ZrPtSi [Pnma], uniaxially strained by +2% along [001], zero transverse strain
functional: r2SCAN meta-GGA
mean NN distance: 2.594 Å
shortest center-to-vertex distance in the Pt coordination polyhedron: 2.503 Å
longest Pt bond length in the first coordination shell: 2.558 Å

Ca₂AlNbO₆ [Fm3̄m], at the lattice parameters of Sr₂AlNbO₆
functional: HSE06 hybrid DFT
mean NN distance: 2.086 Å
mean Ca-site bond distance (CN = 12): 2.748 Å

Fe₂Co₂Pd₄As₃P [Fmm2], +3.6% [010]/[001] shear strain
functional: r2SCAN meta-GGA
mean NN distance: 2.278 Å
shortest center-to-vertex distance in the P coordination polyhedron: 2.175 Å
longest P bond length in the first coordination shell: 2.315 Å

Ba2IrRhNb2F2 [P-4m2], on the lattice of Ba2IrRhSb2F2
functional: r2SCAN meta-GGA
mean NN distance: 2.567 Å
mean Nb-site bond distance (CN = 4): 2.497 Å

Nb₃Mo₃PbGe [R3], uniaxially strained by +3% along [0001], zero transverse strain
functional: r2SCAN meta-GGA
mean NN distance: 2.609 Å
shortest center-to-vertex distance in the Ge coordination polyhedron: 2.859 Å
longest Ge bond length in the first coordination shell: 2.916 Å

Ti3CoIr2Si3 [P3m1], on the lattice of Ti3CoNi2Si3
functional: r2SCAN meta-GGA
mean NN distance: 2.387 Å
avg. 1NN shell distance (Ir site): 2.417 Å

Na₂H₄ScO₄Cl [P4/nmm], at the lattice parameters of Na₂H₄AlO₄Cl
functional: DFT (PBEsol)
mean NN distance: 1.387 Å
mean Sc-site bond distance (CN = 4): 1.966 Å

SbIn3Se6 [P21/m], on the lattice of SbIn3S6
functional: r2SCAN meta-GGA
mean NN distance: 2.615 Å
avg. 1NN shell distance (Se site): 2.711 Å